{"formula": "Y3Mg3RhCuAu", "sg": "P-6, No. 174", "xc": "r²SCAN", "resistivity times mean free path along worst axis [×10⁻¹⁶ Ω m²]": 27.1}
{"formula": "Au6Ga2Al", "sg": "C2/m, No. 12", "xc": "r²SCAN", "resistivity times mean free path along worst axis [×10⁻¹⁶ Ω m²]": 13.0}
{"formula": "Fe3Al", "sg": "R-3m", "xc": "r²SCAN", "resistivity times mean free path along worst axis [×10⁻¹⁶ Ω m²]": 12.5, "spin polarisation of current [%]": 51}
{"formula": "Sc3ZrSn", "sg": "P21/m", "xc": "r²SCAN", "resistivity times mean free path along worst axis [×10⁻¹⁶ Ω m²]": 63.3}
{"formula": "LaYAg2As4", "sg": "P4mm, No. 99", "xc": "r²SCAN", "resistivity times mean free path along worst axis [×10⁻¹⁶ Ω m²]": 610}
{"formula": "palladium dioxide", "sg": "P42/mnm, No. 136", "xc": "r²SCAN", "resistivity times mean free path along worst axis [×10⁻¹⁶ Ω m²]": 17.0, "spin polarisation of current [%]": 1}
{"formula": "SrCa5", "sg": "Amm2, No. 38", "xc": "r²SCAN", "resistivity times mean free path along worst axis [×10⁻¹⁶ Ω m²]": 98.9, "spin polarisation of current [%]": -48}
{"formula": "Ti3Si", "sg": "Cmcm, No. 63", "xc": "r²SCAN", "resistivity times mean free path along worst axis [×10⁻¹⁶ Ω m²]": 46.8}
{"formula": "Ta2Rh3Ir3", "sg": "Pmmm, No. 47", "xc": "r²SCAN", "resistivity times mean free path along worst axis [×10⁻¹⁶ Ω m²]": 14.9}
{"formula": "VPt4Zn3", "sg": "P4/mmm", "xc": "r²SCAN", "resistivity times mean free path along worst axis [×10⁻¹⁶ Ω m²]": 20.1}
{"formula": "La2CuAu4Al3", "sg": "P-4m2", "xc": "r²SCAN", "resistivity times mean free path along worst axis [×10⁻¹⁶ Ω m²]": 33.3}
{"formula": "Y2Sc5Ir3", "sg": "Cmc21, No. 36", "xc": "r²SCAN", "resistivity times mean free path along worst axis [×10⁻¹⁶ Ω m²]": 66.8}
{"formula": "HfZr2AgN", "sg": "P4/mmm, No. 123", "xc": "r²SCAN", "resistivity times mean free path along worst axis [×10⁻¹⁶ Ω m²]": 15.9}
{"formula": "Ni2IrGa3", "sg": "P4/mmm", "xc": "r²SCAN", "resistivity times mean free path along worst axis [×10⁻¹⁶ Ω m²]": 12.5}
{"formula": "Ta5Ru6Al", "sg": "Immm", "xc": "r²SCAN", "resistivity times mean free path along worst axis [×10⁻¹⁶ Ω m²]": 23.7}
{"formula": "Ca2Co2Rh3B4", "sg": "Fmmm, No. 69", "xc": "r²SCAN", "resistivity times mean free path along worst axis [×10⁻¹⁶ Ω m²]": 21.7}
{"formula": "Ca3Zn2Bi4", "sg": "C2/m, No. 12", "xc": "r2SCAN+rVV10", "resistivity times mean free path along worst axis [×10⁻¹⁶ Ω m²]": 93.7}
{"formula": "CaLaMg17", "sg": "R3m", "xc": "r²SCAN", "resistivity times mean free path along worst axis [×10⁻¹⁶ Ω m²]": 26.1}
{"formula": "Sc2Co5CuB2", "sg": "P4/mbm", "xc": "r²SCAN", "resistivity times mean free path along worst axis [×10⁻¹⁶ Ω m²]": 37.6}
{"formula": "Cu4Al", "sg": "I4/m, No. 87", "xc": "r²SCAN", "resistivity times mean free path along worst axis [×10⁻¹⁶ Ω m²]": 7.67}
{"formula": "HfZrTiNi2Pd2As4", "sg": "Pm, No. 6", "xc": "r²SCAN", "resistivity times mean free path along worst axis [×10⁻¹⁶ Ω m²]": 308}
{"formula": "Ti3V2Si3", "sg": "P63/mcm, No. 193", "xc": "r²SCAN", "resistivity times mean free path along worst axis [×10⁻¹⁶ Ω m²]": 50.4}
{"formula": "Ti5Mn4Sn", "sg": "P4/mmm, No. 123", "xc": "r²SCAN", "resistivity times mean free path along worst axis [×10⁻¹⁶ Ω m²]": 42.1}
{"formula": "Ti3Bi", "sg": "Cmcm, No. 63", "xc": "r²SCAN", "resistivity times mean free path along worst axis [×10⁻¹⁶ Ω m²]": 35.9}